## N on O's site in amorphous In-Ga oxide (In:Ga = 1:1), at an O site originally bonded to Ga at 1.83 Å, In at 2.09 Å, In at 2.10 Å, Fermi level at the conduction band minimum, against ½N2 and ½O2
DFT (r2SCAN) results
remark: a learned potential made the glass; not checked against measurements, and a related check on crystals missed; one site in one model
formation energy (charge -1): 4.45 eV

## SiH3SiH2 adsorbed on Mo(110)
RPBE//rev-vdW-DF2 results
remark: the same calculation in rev-vdW-DF2 missed its lab check
formation energy (against SiH4(g) and H2(g)): -1.59 eV

## CCCC/Ru(0001) adsorption system
rev-vdW-DF2 results
remark: this method missed its lab check
formation energy (against CH4(g) and H2(g)): 6.10 eV

## interstitial oxygen in amorphous indium gallium oxide (In:Ga = 1:5), at a site where it rests at charge 0 as a peroxide ion, with O bonded to Ga at 2.00 Å, Ga at 2.02 Å, and O bonded to Ga at 1.86 Å, In at 2.52 Å, Fermi level at the conduction band minimum, against ½O2
DD-PBE0 results
remark: a learned potential made the glass; not checked against measurements, and a related check on crystals missed; a single hole may be bound too weakly; one site in one model
formation energy (charge -1): -0.18 eV